Al2CuPt2CoMo2 [P-4m2] was studied in PBEsol+DMFT, where its largest lasting moment of a d shell in the paramagnet equals 0.483 μB, its largest instantaneous moment of a d shell equals 1.862 μB and its mass enhancement of the quasiparticles equals 1.384.

Within PBEsol+DMFT, Ti5Ge (titanium germanide) [P-62m] is found to have a largest lasting moment of a d shell in the paramagnet of 0.165 μB, a largest instantaneous moment of a d shell of 1.674 μB and a mass enhancement of the quasiparticles of 1.208.

Mo2Re2S3Te5 [P3m1] was studied in PBEsol+DMFT, where its largest lasting moment of a d shell in the paramagnet equals 0.075 μB, its largest instantaneous moment of a d shell equals 1.793 μB and its mass enhancement of the quasiparticles equals 1.005.

isoferroplatinum (Pt3Fe) (ε = +1.6% along [111], all other strain components zero) was studied in PBEsol+DMFT (remark: not the ground state), where its largest lasting moment of a d shell in the paramagnet equals 2.950 μB and its largest instantaneous moment of a d shell equals 3.081 μB.

Within PBEsol+DMFT, NaAgMnH6 (sodium silver manganese hydride) [F-43m] is found to have a largest lasting moment of a d shell in the paramagnet of 3.165 μB and a largest instantaneous moment of a d shell of 3.349 μB.

Within PBEsol+DMFT, the Zr-Ni compound ZrNi7 [P-6m2] (at the lattice parameters of TaNi7) is found to have a largest lasting moment of a d shell in the paramagnet of 0.252 μB, a largest instantaneous moment of a d shell of 1.046 μB and a mass enhancement of the quasiparticles of 1.754.

Within PBEsol+DMFT, MoW2Se4Te2 [P-6m2] is found to have a largest lasting moment of a d shell in the paramagnet of 0.000 μB and a largest instantaneous moment of a d shell of 1.766 μB.

Within PBEsol+DMFT, L12 Ru3Nb (+1.2% strain applied along the [110] axis) is found to have a largest lasting moment of a d shell in the paramagnet of 0.165 μB, a largest instantaneous moment of a d shell of 1.704 μB and a mass enhancement of the quasiparticles of 1.217.

Within PBEsol+DMFT, the Mn-Fe-Pt-Ni compound Mn2Fe2PtNi3 [I4mm] is found to have a largest lasting moment of a d shell in the paramagnet of 2.896 μB and a largest instantaneous moment of a d shell of 3.233 μB.

the Ti-Fe-Al compound TiFe2Al [P4/mmm] ((100)-plane biaxial strain: -1.5%) was studied in PBEsol+DMFT, where its largest lasting moment of a d shell in the paramagnet equals 0.344 μB, its largest instantaneous moment of a d shell equals 1.683 μB and its mass enhancement of the quasiparticles equals 1.446.

the Ni-Cu compound Ni4Cu3 [I4/mmm] (+1.5% biaxial strain parallel to (001), zero out-of-plane strain) was studied in PBEsol+DMFT, where its largest lasting moment of a d shell in the paramagnet equals 0.307 μB, its largest instantaneous moment of a d shell equals 1.017 μB and its mass enhancement of the quasiparticles equals 2.199.

ZrNi2Sb (zirconium nickel antimonide) [P6_3/mmc] was studied in PBEsol+DMFT, where its largest lasting moment of a d shell in the paramagnet equals 0.082 μB, its largest instantaneous moment of a d shell equals 0.973 μB and its mass enhancement of the quasiparticles equals 1.228.

the Nb-Fe-Ir compound Nb4FeIr3 [I4/mmm] was studied in PBEsol+DMFT, where its largest lasting moment of a d shell in the paramagnet equals 0.582 μB, its largest instantaneous moment of a d shell equals 1.890 μB and its mass enhancement of the quasiparticles equals 1.248.

Within PBEsol+DMFT, CrHfF6 (chromium hafnium fluoride) [I4/mmm] is found to have a largest lasting moment of a d shell in the paramagnet of 3.924 μB and a largest instantaneous moment of a d shell of 3.947 μB.

Within PBEsol+DMFT, Mg2ZrNi4Ge [P4/mmm] is found to have a largest lasting moment of a d shell in the paramagnet of 0.070 μB, a largest instantaneous moment of a d shell of 0.965 μB and a mass enhancement of the quasiparticles of 1.203.

Within PBEsol+DMFT, Fe3Si [Fm-3m] is found to have a largest lasting moment of a d shell in the paramagnet of 2.298 μB and a largest instantaneous moment of a d shell of 2.577 μB.

Pb3FeNb2O9 (lead iron niobium oxide) [P-3m1] (at the lattice parameters of Ba3FeNb2O9) was studied in PBEsol+DMFT, where its largest lasting moment of a d shell in the paramagnet equals 3.823 μB and its largest instantaneous moment of a d shell equals 3.854 μB.

LaFeCo [Imma] (on the lattice of ScFeCo) was studied in PBEsol+DMFT, where its largest lasting moment of a d shell in the paramagnet equals 1.277 μB, its largest instantaneous moment of a d shell equals 2.090 μB and its mass enhancement of the quasiparticles equals 2.315.

the V-Cu compound V7Cu [I4/mmm] was studied in PBEsol+DMFT, where its largest lasting moment of a d shell in the paramagnet equals 0.309 μB, its largest instantaneous moment of a d shell equals 1.944 μB and its mass enhancement of the quasiparticles equals 1.341.

Within PBEsol+DMFT, BaCu2O3 (barium copper oxide) [Cmmm] ((001)-plane biaxial strain: -1%) is found to have a largest lasting moment of a d shell in the paramagnet of 0.778 μB and a largest instantaneous moment of a d shell of 0.916 μB.

Within PBEsol+DMFT, the Fe-Ni compound FeNi3 [I4/mmm] (remark: not the ground state) is found to have a largest lasting moment of a d shell in the paramagnet of 2.399 μB and a largest instantaneous moment of a d shell of 2.668 μB.

Within PBEsol+DMFT, Cu2AgS2O10 [C2/m] is found to have a largest lasting moment of a d shell in the paramagnet of 0.929 μB and a largest instantaneous moment of a d shell of 1.009 μB.

Within PBEsol+DMFT, CuFeBi [P4/nmm] (-0.8% uniaxial strain along [001]) is found to have a largest lasting moment of a d shell in the paramagnet of 1.985 μB, a largest instantaneous moment of a d shell of 2.405 μB and a mass enhancement of the quasiparticles of 4.832.

Within PBEsol+DMFT, the Mn-Cu compound Mn2Cu3 [I4/mmm] (remark: not the ground state) is found to have a largest lasting moment of a d shell in the paramagnet of 3.663 μB and a largest instantaneous moment of a d shell of 3.778 μB.